Simulation summary

α-gallium oxide (R-3c, #167), interstitial zinc, q = +2 | DFT-PBEsol | zinc–oxygen distance for the 6 closest oxygen neighbors: 2.05 Å | longitudinal force constant ΦL(Zn–O) for the 6 O atoms nearest to Zn: 4.1 eV/Å² | zinc–gallium distance for the 2 closest gallium neighbors: 2.35 Å | longitudinal force constant ΦL(Zn–Ga) for the 2 Ga atoms nearest to Zn: 8.3 eV/Å²